DFT results

Crystal, Symmetry, System, Functional, Result, experiment
Ir5 Ni2 Pt1, #6, at 6 GPa, PW91, density of states within about 0.2 eV of the Fermi energy 1.324 states/eV per atom, -
O4 Si1 Zr1, #59, -, LDA, mh* (harmonic average over directions) 1.142 mₑ, -
K2HF, P4/mmm, -, PBEsol, cell parameter a 3.834 Å; c-axis lattice parameter 5.408 Å; crystal density 2.052 g/cm³; average nearest-neighbor distance ⟨dNN⟩ 2.704 Å; minimum first-shell distance around H 2.704 Å; longest center-to-vertex distance in the H coordination polyhedron 2.711 Å, -
4H-carborundum, -, -2% uniaxial strain along [11-20], HSE03, calculated minimum direct band gap 4.015 eV, "unstrained SiC (3C, F-43m): smallest direct gap 6.0 eV (298 K)"